Computed values

[r2SCAN meta-GGA] InGaZnO4 (R3m) with Sb on 25% of the Zn sites (3.1×10²¹ cm⁻³), crystal with Ga and Zn in separate layers, periodic array of neutral dopants, at the undoped r2SCAN lattice, site symmetry 1 (remark: not checked against measurements; the host is distorted throughout the cell; another form is close in energy, and other methods may prefer it): mean nearest-neighbor distance of Sb = 2.169 Å, shortest nearest-neighbor distance of Sb = 2.008 Å, longest nearest-neighbor distance of Sb = 2.604 Å, displacement of Sb from the lattice site = 0.30 Å, mean nearest-neighbor distance of the replaced atom in the undoped host = 1.987 Å, mean linear lattice strain if the cell were freed = 1.200 %